Computed values

V_N + 2F defect close to the interface of Si₃N₄ on the polar faces of Al₀.₂₅Ga₀.₇₅N, within Al₀.₂₅Ga₀.₇₅N at 1.4 Å from interface 1, formed by Si₃N₄ and the metal-polar (0001) surface of Al₀.₂₅Ga₀.₇₅N
functional: TASK
remark: one site in one model; the same calculation in HSE06 missed its lab check
energy of the +1/-1 transition level relative to the valence-band edge of Al₀.₂₅Ga₀.₇₅N: 2.91 eV

near-interface V_O–N defect in the Al₂O₃/Al₀.₂₅Ga₀.₇₅N(0001) stack, 1.1 Å deep in a-Al₂O₃ on N-face Al₀.₂₅Ga₀.₇₅N (0001̄), interface 2
functional: TASK
remark: one site in one model; the same calculation in HSE06 missed its lab check
energy of the +1/0 transition level relative to the valence-band edge of Al₀.₂₅Ga₀.₇₅N: 0.12 eV
energy of the 0/-1 transition level relative to the valence-band edge of Al₀.₂₅Ga₀.₇₅N: 1.59 eV